First-principles data

| compound | method | remark | electron injection barrier [eV] | hole injection barrier [eV] |
|---|---|---|---|---|
| film of Ag(110) on IrAs₃(110), lattice match 3 | r²SCAN+rVV10 with HSE06 band edges | this method failed a lab check: a barrier's change between two metals on one substrate | 1.07 | -0.343 |
| Fm-3m Pt(100) on I4/mmm PbF4(001) | r²SCAN+rVV10 with HSE06 band edges | this method failed a lab check: a barrier's change between two metals on one substrate | 0.206 | 3.55 |